OH-terminated amorphous SiO₂ (4.1 OH nm⁻²), reaction O-H* + MoO2Cl2 → O-MoO2Cl* + HCl at a full inhibitor layer of 2,2,6,6-tetramethyl-3,5-heptanedione (enol) (bound by Hthd + OH* → C11H19O2* + H2O; 1.4 per nm²), less one molecule per cell,, 1.45 nm² periodic slab, gas held at 10 Pa by transition-state theory on optB88-vdW//r2SCAN+rVV10 (remark: not checked against measurements; one patch of a glass that a learned potential made; the slab has a lower form; with estimated vibrations) => log10 of the net turnover frequency in s⁻¹ at 250 °C, neglecting competing reactions 3.3, log10 of the net turnover frequency in s⁻¹ at 400 °C, neglecting competing reactions 2.4, log10 of the net turnover frequency in s⁻¹ at 550 °C, neglecting competing reactions 1.9